First-principles data

amorphous SiO2 with 4.1 OH/nm², reaction O-H* + Hf(NMe2)4 → O-Hf(NMe2)3* + HNMe2 (Hf(NMe2)4 = tetrakis(dimethylamido)hafnium) at a full inhibitor layer of benzotriazole (bound by benzotriazole + OH* → C6H4N3* + H2O; 2.1 per nm²), less one molecule per cell,, 1.45 nm² surface unit cell by rev-vdW-DF2//r²SCAN+rVV10 (remark: not checked against measurements; one patch of a glass that a learned potential made; the reference layer relaxed to a lower form; the slab has a lower form) => transition-state energy relative to the separated reactants -0.38 eV, ETS − EIS, with the adsorbed state as initial state (IS) 0.36 eV, E(adsorbed products) − E(separated reactants) -2.13 eV, reaction energy between isolated reactants and isolated products -1.38 eV